First-principles data

Compound & Symmetry & System & Theory & Remark & Result \\
\hline
monoclinic TlAsP2S6 & P2_1 & on the lattice of TlSbP2S6 & HSE06 & - & calculated smallest direct gap 3.019 eV \\
trigonal Ga4Al2PSb5 & P3m1 & - & PET-OMAD-S (machine-learned potential) & - & energy of formation -0.15 eV per atom \\
VCrNi12In2 & I4/mmm & - & PBEsol & - & energy of formation -0.14 eV per atom \\
VW5Sn2 & P-4m2 & - & MACE-MPA-0 (machine-learned potential) & - & energy of formation 0.28 eV per atom \\
NiWAs2 & P63/mmc & on the lattice of NiWP2 & mBEEF & - & density of states within about 0.2 eV of the Fermi level 0.233 states/eV per atom \\
trigonal calcium astatide (CaAt2) & P-3m1 & +2% biaxial strain in the (0001) plane & HSE06+D3 & - & volume 45.8 Å³ per atom \\
tetragonal Al4MnPd5 & P4/mmm & - & r2SCAN & not the ground state & energy of formation -0.83 eV per atom \\
orthorhombic Ga3Al2P4Sb & Imm2 & - & OFR2 & - & calculated band gap 0.92 eV \\
Ti2Co4Al3 & P-3m1 & - & r2SCAN & - & bulk modulus 148 GPa \\
tetragonal BaAlInPo4 & P4_222 & - & r2SCAN & - & volume 39.8 Å³ per atom \\
rhombohedral GdNi4Ga2Al & R-3m & - & PBEsol & - & volume 14.1 Å³ per atom \\
tetragonal CdPb4S5 & I4/mmm & -2% uniaxial strain along [100] & PBEsol & doubtful: the gap is so narrow that the bands may be inverted & hole mass (harmonic mean over directions) 0.195 m_e \\
Ga2Sc4N3P3 & P3m1 & - & HSE06 & - & mean electron mass 0.33 electron masses \\
Bi2Ga2Te3S3 & Pm & on the lattice of Bi2In2Te3S3 & HSE06+D3 & - & calculated smallest direct gap 0.853 eV \\
CrFeNi6 & P4/mmm & - & MVS & - & net moment 1.20 μB per atom \\
tetragonal Cs2VCl5Br & I4mm & - & r2SCAN & - & net moment 0.11 μB per atom \\